Calculated properties

ZnLi₂SiS₂Te₂ [C2, No. 5] was studied in PET-MAD-S 1.6+D3(BJ) (machine-learned potential), where its bulk modulus equals 41 GPa.
The (100) surface plane of GaB₄As₅ [Imm2, No. 44] (film thickness 3.5 Å) was studied in LAK, where its ionization potential equals 5.63 eV.
Zn₄Ni₄Co₄Zr₃Hf [P-43m, No. 215] was studied in PET-OMat-S (machine-learned potential), where its formation energy equals -0.34 eV/atom.
The point defect Pd_Al in AlPt₃ [Pm-3m, No. 221] (with 12.5% palladium) was studied in r²SCAN, where its density of states within about 0.4 eV of the Fermi level equals 0.721 states/eV per atom.
Within HSE06, Na₂KRbSe₂ [P4mm, No. 99] (remark: doubtful) is found to have a hole mass (harmonic mean over directions) of 1.249 m_e.
Within PBEsol, the (001) surface of U2RuC2 [I4/mmm] (12.3 Å film) (remark: doubtful) is found to have a spin polarisation near the Fermi level of 51.46 %.
A neutral O vacancy (site 2 of 2) in NaCoNi2O6 [C2/m] (30-atom cell) was studied in HSE06, where its computed widest gap near the Fermi level equals 1.310 eV and its computed gap between filled and empty levels equals 1.310 eV.
Within PBEsol, the (001) surface plane of TiCaF₆ [Fm-3m, No. 225] (film thickness 12.3 Å) is found to have an ionization potential of 9.24 eV.
Within r²SCAN, Ce₂LiO₃H [Immm, No. 71] is found to have a density of states within about 0.2 eV of the Fermi level of 0.637 states/eV per atom, a spin polarisation near the Fermi level of 89.37 % and a largest spin moment on one atom of 0.886 μB.
Within r²SCAN, W₃V₂Ti₂ [R-3m, No. 166] is found to have a lattice constant a of 4.429 Å, a lattice constant c of 18.82 Å, a density of 11.67 g/cm³, a mean distance to the nearest neighbour of 2.631 Å and a shortest distance between two atoms of 2.597 Å.
A neutral Cd vacancy (next to 2 S and 2 Se) in Cd3Zn3S4Se2 [P1] (36-atom cell) was studied in r²SCAN (remark: doubtful: the moment doesn't fit the electron count, so bands are partly filled on this k-mesh), where its net spin moment of the cell equals 1.889 μB and its largest spin moment on one atom equals 0.368 μB.
Within SOGGA, NiRhY₄ [C2/c, No. 15] is found to have a density of states within about 0.4 eV of the Fermi level of 1.074 states/eV per atom.
Within HISS, the (110) surface plane of InZnScMg [F-43m, No. 216] (film thickness 12.0 Å) is found to have a computed band gap of 0.00 eV.
W₃VCN₃ [P3m1, No. 156] was studied in r²SCAN, where its density of states within about 0.2 eV of the Fermi level equals 0.431 states/eV per atom.
The point defect Mg_Sc in Pt₂Hf₂Sc [P4/mbm, No. 127] (1 of 6 replaced) was studied in SG4, where its density of states within about 0.4 eV of the Fermi level equals 0.851 states/eV per atom.
Cu₂Ba₂SO₃ [Fmmm, No. 69] was studied in HSE06, where its bulk modulus equals 84 GPa.
The point defect F_Cl (1-fold site) in Hg₂PdRb₂Cl₈ [C2/m, No. 12] (1 of 16 replaced) was studied in RS-DDH, where its computed widest gap near the Fermi level equals 5.099 eV and its computed gap between filled and empty levels equals 5.099 eV.
Within r²SCAN, a neutral Cl vacancy in CsAgBr2Cl [I4/mmm] (30-atom cell) (remark: doubtful) is found to have a net spin moment of the cell of 0.496 μB and a largest spin moment on one atom of 0.080 μB.
Within r²SCAN, Mo₁₀W₄NbTa [P4/mmm, No. 123] is found to have a volume of 15.9 Å³/atom.
Within SevenNet-0 (machine-learned potential), the (100) surface plane of YBaNO [Pca2₁, No. 29] (film thickness 10.7 Å) is found to have a surface energy of 0.69 J/m2.
Within r²SCAN, Ag₃Sc₃TeSe₅ [P31m, No. 157] is found to have a volume of 22.6 Å³/atom.
The (010) surface plane of Zn₂Ni₄Y₂La [C2/m, No. 12] (film thickness 6.2 Å) was studied in PBEsol, where its work function equals 3.54 eV.
The (100) surface of La4RuIr [Cmmm] (18.8 Å film) was studied in r²SCAN, where its work function equals 2.62 eV.
anti-CdI2-type Ti₂O [P-3m1, No. 164] was studied in PBEsol+DMFT, where its largest lasting moment of a d shell in the paramagnet equals 0.071 μB and its largest instantaneous moment of a d shell equals 1.575 μB.